{"compound": "ordered Mg0.5Zn0.5O", "space_group": "Pmc21", "system": "Mo at an interstitial site (Mo_i), atomically ordered alloy", "method": "r2SCAN with HSE06 band edges", "remark": "a lower state may be missing; less sure for a partly filled d or f shell; an unsure finite-size correction; a charge may not be stable; the host's gap may be too narrow", "transition level above valence band (+3/+2) [eV]": 1.91, "transition level below conduction band (+3/+2) [eV]": 1.96}